DFT results

compound; case; functional; remark; result
the reaction CH2NCH* → CH2N* + CH* on Si-terminated tetragonal WSi2(112); -; optB88-vdW//rev-vdW-DF2; "not checked against measurements; the surface itself rearranges"; reaction energy (each species adsorbed separately) -0.70 eV
the reaction Mo((CH3)3CN)2(C2H5)Cl* → Mo((CH3)3CN)2Cl* + C2H5* on Mo(110); -; r2SCAN+rVV10//rev-vdW-DF2; "this method puts whole depositions too far uphill; a bond is so stretched that an adsorbate may be little more than its pieces"; reaction energy (each species adsorbed separately) -0.55 eV
breakdown of CCCH₂CH(O)CC already adsorbed on tungsten (110) into CCCH₂CHO* and C2*; -; RPBE//rev-vdW-DF2; not checked against measurements; reaction energy (each species adsorbed separately) -0.30 eV
(110)-oriented rutile TiO₂ with a bare surface; etch step HF(g) → F (on 1 Ti) + H (on 1 O) (HF splitting its H-F bond, starting over Ti and O), 1.15 nm² cell; HSE06-D3(BJ)//r2SCAN+rVV10; "not checked against measurements; sensitive to the slab's thickness"; reaction energy (from the separated reactants to the product) -1.64 eV
amorphous HfO₂ surface with an OH density of 6.7 nm⁻²; "reaction O-H* + HfI4 → O-HfI3* + HI at a full inhibitor layer of ethanol (bound by EtOH + OH* → C2H5O* + H2O; 5.9 per nm²), less one molecule per cell,, 1.19 nm² cell"; r2SCAN+rVV10; "not checked against measurements; one patch of a glass that a learned potential made"; reaction energy (from the separated reactants to the separated products) 0.66 eV
m-ZrO₂(1̄11) hydroxylated with 4.5 bridging OH nm⁻²; "reaction O-H* + Ru(tmm)(CO)3 → O-Ru(CO)3(tmm·H)* (Ru(tmm)(CO)3 = tricarbonyl(trimethylenemethane)ruthenium) at a full inhibitor layer of trimethoxy(propyl)silane (bound by Si(nPr)(OMe)3 + H* → SiC5H13O2* + CH4O; 2.3 per nm²), less one molecule per cell,, 1.33 nm² cell"; HSE06-D3(BJ)//r2SCAN+rVV10; not checked against measurements; reaction energy (from the separated reactants to the adsorbed products) -0.34 eV
HF(a) → F(a) + H(a) dissociation step on the Al/Co-terminated CoAl(110) facet; -; r2SCAN+rVV10//rev-vdW-DF2; "not checked against measurements; the slab's lower magnetic state isn't used"; reaction energy (each species adsorbed separately) -1.61 eV
the reaction SiH2Cl* → SiHCl* + H* on Co/Si-terminated CoSi2(110); -; RPBE//rev-vdW-DF2; not checked against measurements; reaction energy (each species adsorbed separately) 0.03 eV
the reaction ScCp2Cl* + AlI2* → ScCp2* + AlClI2* on Al/Sc-terminated Al3Sc(111); -; RPBE//rev-vdW-DF2; this method puts whole depositions too far uphill; reaction energy (each species adsorbed separately) 0.43 eV
cleavage of surface-bound acetylacetonate into adsorbed CH₃C(O)CHC(CH₂)O and one hydrogen adatom on the (101̄1) face of Ru; acac: acetylacetonate; optB88-vdW//rev-vdW-DF2; not checked against measurements; reaction energy (each species adsorbed separately) -0.55 eV
surface reaction Zn(C₂H₅)Cl_ads → Zn(C₂H₅)_ads + Cl_ads on single-crystal Ir(111); -; RPBE//rev-vdW-DF2; "this method puts whole depositions too far uphill; a bond is so stretched that an adsorbate may be little more than its pieces"; reaction energy (each species adsorbed separately) -0.14 eV
the reaction TiI4* + AlH3* → AlH3I* + TiI3* on Al-terminated γ-TiAl(110); -; optB88-vdW//rev-vdW-DF2; "this method puts whole depositions too far uphill; an adsorbed state has a lower form, perhaps behind a barrier; a bond is so stretched that an adsorbate may be little more than its pieces"; reaction energy (each species adsorbed separately) -1.83 eV
a-Si₃N₄ with an areal density of 4.3 per nm² for NH₂ and 4.3 per nm² for NH; reaction N-H* + RuCpEt(CO)2 → N-Ru(C5H5)(CO)2* + C2H6 (RuCpEt(CO)2 = dicarbonyl(cyclopentadienyl)(ethyl)ruthenium), 1.16 nm² cell; ωB97M-V//r2SCAN+rVV10; "not checked against measurements; its edge-sharing tetrahedra may be unusually reactive; one patch of a glass that a learned potential made; the slab has a lower form"; "reaction energy (from the separated reactants to the adsorbed products) 0.90 eV; reaction energy (from the separated reactants to the separated products) 1.34 eV; reaction energy (from the separated reactants to the separated products, with the surface annealed) 0.83 eV; desorption energy of the gaseous product 0.44 eV"
reaction H2* → 2 H* on Ni/Si-terminated NiSi(111) precovered with 2.6 Si per nm²; 1.16 nm² cell; RPBE//rev-vdW-DF2; not checked against measurements; reaction energy (each species adsorbed separately) -0.59 eV
clean TiN (100) facet; "reaction HfCp(OMe)3 → C8H13HfO3* + H* (by C-H scission, with the H going to the surface's N; HfCp(OMe)3 = (cyclopentadienyl)trimethoxohafnium), 1.16 nm² cell"; optB88-vdW//r2SCAN+rVV10; not checked against measurements; reaction energy (from the separated reactants to the adsorbed products) -1.97 eV
loss of one Cl atom from adsorbed AlCl₂ to the surface, forming AlCl* and Cl*, on Al-terminated RuAl(100); -; optB88-vdW//rev-vdW-DF2; this method puts whole depositions too far uphill; reaction energy (each species adsorbed separately) 0.07 eV
surface reaction cyclo[CH₂CH₂CH₂CHCH₂CH₂CHCH](ads) → cod(ads) + H(ads) on Cu(111); cod: 1,5-cyclooctadiene; RPBE//rev-vdW-DF2; not checked against measurements; reaction energy (each species adsorbed separately) -0.39 eV
hydrogenated amorphous silicon carbonitride (SiCN:H) with 39% H (modelled as Si36N22C28H54); reaction Si-H + HCl → Si-Cl + H2 of one molecule with one Si-H bond, at one 1.5 Å bond picked for a low transition state, with the attacked Si bonded to 1 H, 2 N and 1 C, and the leaving H to 1 Si; r2SCAN on r2SCAN+rVV10 geometries; "the same calculation in r2SCAN+rVV10 missed its lab check on reaction energies; the glass is a bond-switching model"; reaction energy (from the free gas and the empty glass, with the by-product removed to the gas, negative if favourable) -0.65 eV
C₂H₅ transfer from adsorbed Al(N(CH₃)₂)(C₂H₅) to the Al-terminated Al₃Ta(110) surface leaving adsorbed Al(N(CH₃)₂); -; RPBE//rev-vdW-DF2; this method puts whole depositions too far uphill; reaction energy (each species adsorbed separately) 0.71 eV
amorphous SiO₂ surface with an OH density of 4.1 nm⁻²; "reaction [C2HN3]H* + RuO4 → [C2HN3]ORuO2(OH)* at a full inhibitor layer of 1,2,4-triazole (bound by triazole + OH* → C2H2N3* + H2O; 3.4 per nm²), less one molecule per cell,, 1.45 nm² cell"; HSE06-D3(BJ)//r2SCAN+rVV10; "not checked against measurements; one patch of a glass that a learned potential made; the slab has a lower form"; reaction energy (from the separated reactants to the adsorbed products) -2.55 eV
reaction Cu(cyclo[CCH2CH2CHCHCH2CH2CH])(hfac)* → Cu(hfac)* + cyclo[CCH2CH2CHCHCH2CH2CH]* on Al-terminated θ-CuAl2(001); hfac: hexafluoroacetylacetonate; optB88-vdW//rev-vdW-DF2; "this method puts whole depositions too far uphill; the surface itself rearranges"; reaction energy (each species adsorbed separately) -0.49 eV
loss of one H atom from adsorbed Si₂H₆ to the surface, forming SiH₃SiH₂* and H*, on Si-terminated Mo₃Si(110); -; optB88-vdW//rev-vdW-DF2; "not checked against measurements; an adsorbate has partly split"; reaction energy (each species adsorbed separately) -0.28 eV
amorphous Al₂O₃ surface with an OH density of 7.2 nm⁻²; "reaction O-H* + WCl5 → O-WCl4* + HCl at a full inhibitor layer of (dimethylamino)trimethylsilane (bound by SiMe3(NMe2) + H* → SiC3H9* + C2H7N; 2.7 per nm²), 1.11 nm² cell"; HSE06-D3(BJ)//r2SCAN+rVV10; "not checked against measurements; one patch of a glass that a learned potential made; the slab has a lower form"; "reaction energy (from the separated reactants to the adsorbed products) -0.14 eV; reaction energy (from the separated reactants to the separated products) -0.54 eV"
amorphous Ta2O5 with 4.7 OH per nm²; "reaction HfCp(OMe)3 → HfC8H14O3(H)* (in which the surface's O-H bond parts, with what it took from the surface in brackets; HfCp(OMe)3 = (cyclopentadienyl)trimethoxohafnium), 1.27 nm² cell"; HSE06-D3(BJ)//r2SCAN+rVV10; "not checked against measurements; one patch of a glass that a learned potential made; the slab has a lower form"; reaction energy (from the separated reactants to the adsorbed products) -2.48 eV
dissociation of adsorbed CH₃OH into adsorbed CH₂OH and H on the Al/Ni-terminated NiAl(110) surface; -; optB88-vdW//rev-vdW-DF2; not checked against measurements; reaction energy (each species adsorbed separately) 0.61 eV
non-crystalline GeO₂; reaction Ge-O + H2 → Ge-H + H-O of one molecule with one Ge-O bond, lowest found in a search over such bonds; r2SCAN on r2SCAN+rVV10 geometries; "the same calculation in r2SCAN+rVV10 missed its lab check on reaction energies; a learned potential made the glass; reducing the cations instead may be far more favourable"; reaction energy (from the free gas and the empty glass, negative if favourable) -0.67 eV
Cl-covered Rh(111) (6.0 Cl atoms per nm² on the terrace); etch step *RhCl + *Cl → RhCl2(g) (the Rh is an adatom, and takes Cl from the terrace), 0.99 nm² cell; r2SCAN+rVV10; "not checked against measurements; another form of the site takes a further ligand with no barrier; r2SCAN+rVV10's magnetism here may be an artefact"; reaction energy (to the adsorbed product in its lowest form found) -0.97 eV
SiCl₂CH₃(ads) → CH₃(ads) + SiCl₂(ads) on IrSi(011) with Si termination, axes b < a < c; -; rev-vdW-DF2; not checked against measurements; reaction energy (each species adsorbed separately) -0.40 eV
SiBr₃CH₃(ads) → SiBr₃(ads) + CH₃(ads) on TaSi₂(101̄2) with Si termination; -; r2SCAN+rVV10//rev-vdW-DF2; not checked against measurements; reaction energy (each species adsorbed separately) -0.65 eV
otherwise hydrogen-terminated Si(001) 2x1 surface; "reaction SiH2CH3* + H* → SiH2* + CH4(g) (elimination from an adsorbed fragment; the group's CH3 leaves with the other site's H) at the two atoms of one dimer (Ge-SiH2CH3 and Ge-H), 2.36 nm² cell"; ωB97M-V//r2SCAN+rVV10; not checked against measurements; reaction energy (to the separated products, at the best site found) 1.15 eV
amorphous Si₂N₂O surface bearing 1.7 NH₂ groups, 3.4 OH groups and 3.4 NH groups per square nanometer; "etch step (*NH)(*O)SiF2 + H2O(g) → (*NH)SiF2(OH) + *OH (H2O breaking the Si-O back bond; once the site has reacted with 1 HF), at the Si that starts bonded to F at 1.58, F at 1.60, O at 1.62 and N at 1.68 Å, whose 1.62 Å bond breaks, 1.18 nm² cell"; HSE06-D3(BJ)//r2SCAN+rVV10; "not checked against measurements; its edge-sharing tetrahedra may be unusually reactive; one patch of a glass that a learned potential made; one site of one small amorphous model; the surface is metastable, as it has a lower form"; reaction energy (from the separated reactants to the product) 0.16 eV
reaction SiN(CH3)2* + H* → HN(CH3)2* + Si* on Si-terminated MnP-type RhSi(011) (axes b < a < c); -; r2SCAN+rVV10//rev-vdW-DF2; not checked against measurements; reaction energy (each species adsorbed separately) -0.34 eV